DFT results

r2SCAN+rVV10 predicts that K2LiDyCl6 [R3] has a mass density of 2.72 g cm⁻³.